- Cd3ZnS2Te2(11-20) (space group P3m1), 4.3 Å film: hybrid DFT (HSE06) γ_surf 0.19 J m-2
- 1T-platinum ditelluride, zirconium substituting for platinum (Zr_Pt), 1 in 9: PET-MAD-S 1.6 (machine-learned potential) (remark: doubtful: it relaxed to a cell whose proportions differ from the given one's by over 8%) ΔE_sub -0.72 eV
- Ba4SnF10 (space group I4/m): vdW-DF-cx (remark: doubtful: it includes the strain energy of another functional's geometry) enthalpy of formation -3.79 eV atom⁻¹
- KNaGe2As2(11-20) (space group P3m1), 7.6 Å film: DFT-PBEsol electron affinity χ 2.70 eV
- SrYAgSe3 (space group P21/m), (001) surface, 8.9 Å film: DFT (r2SCAN) E_vac − E_VBM 5.30 eV
- Y2Sc3AlN6 (space group C2), neutral yttrium vacancy (V_Y) (site 1 of 2), 48-atom cell: DFT (r2SCAN) mean outward relaxation of the nearest neighbours around the defect 0.107 angstrom, maximum host-atom displacement Δr_max 0.227 angstrom
- Ni3Cu2Ga(100) (space group Cmmm), 5.5 Å film: DFT (LDA) (remark: doubtful) D(E) averaged from about 0.2 eV below to about 0.2 eV above E_F 0.986 states/eV per atom
- Gd2S3-type yttria: hybrid DFT (HSE06) enthalpy of formation -3.61 eV atom⁻¹; vs experiment: Y2O3 (Ia-3): formation enthalpy -1905.3 kJ/mol (298 K)
- silica (space group Ibam), iridium substituting for silicon (Ir_Si) (site 1 of 2), 8.33% Ir: GW (G0W0 from r2SCAN) theoretical widest DOS gap near the Fermi level E_F 3.685 eV, theoretical E_LUMO − E_HOMO 3.685 eV; vs experiment: undoped SiO2 (phase not stated): band gap 9.0 eV (300 K)
- Hf2ZrTiO8 (space group Pm), nitrogen substituting for oxygen (N_O) (site 7 of 8), 12.5% N: DFT-PBEsol lattice constant a 5.520 angstrom, lattice parameter b 3.277 angstrom, lattice parameter c 6.421 angstrom, average of the 12 shortest interatomic distances from the doping site 2.416 angstrom, change in average atomic volume 1.047 %
- Ta2Ni9Al (space group P4/mmm), manganese substituting for tantalum (Mn_Ta), 1 in 8: DFT (r2SCAN) (remark: doubtful) D(E) averaged from about 0.4 eV below to about 0.4 eV above E_F 0.450 states/eV per atom
- Ba2Au3Sn4As (space group P-4m2), neutral arsenic on the tin site (As_Sn) (site 3 of 3), 30-atom cell: DFT (r2SCAN) mean outward relaxation of the nearest neighbours around the defect -0.055 angstrom, maximum host-atom displacement Δr_max 0.155 angstrom